{"formula": "trigonal Mn3Rh2Pt", "sg": "P-3m1", "xc": "r2SCAN", "formation enthalpy [eV per atom]": -0.55}